First-principles data

Within HSE06, a neutral Se-on-Sb antisite in beta-KP2SbSe6 (P21) (40-atom cell, from the pure elements) is found to have a defect formation enthalpy ΔH_f of 1.92 eV.

Within BEEF-vdW, the (11-20) surface of AuInBi (P3m1) (9.4 Å film) (remark: doubtful) is found to have a density of electronic states g(E) within roughly 0.2 eV on either side of the Fermi level of 0.417 states/eV per atom.

In2Ti2O7 (110) (C2/m) (5.2 Å thick layer) was studied in PBEsol, where its calculated direct gap E_g,dir equals 2.852 eV.

Within PBEsol, W3MoCr2 (110) (P4/mmm) (4.3 Å thick layer) is found to have a density of electronic states g(E) within roughly 0.2 eV on either side of the Fermi level of 1.176 states/eV per atom.

Ti2ZnGe3 (Amm2) was studied in PBEsol (remark: without LO-TO splitting), where its highest Γ-point phonon frequency equals 312 1/cm.

RbHgBr3 (001) (C2/m) (15.3 Å thick layer) was studied in HSE06, where its CBM depth below vacuum equals 3.52 eV.

Bi_Te (site 2 of 3) in Ti2STe3 (Pm) (1 of 12 replaced) was studied in r2SCAN+D3(BJ), where its cell length a equals 6.390 Å, its b-axis length equals 3.650 Å, its length of lattice vector c equals 6.502 Å, its doped-site bond distance d_avg, averaged over the 3 nearest neighbours equals 2.850 Å and its relative change in volume per atom equals -0.911 %.

Se_S in Sc3Te2S2 (P-1) (1 of 10 replaced) was studied in PBEsol, where its density of electronic states g(E) within roughly 0.4 eV on either side of the Fermi level equals 0.324 states/eV per atom.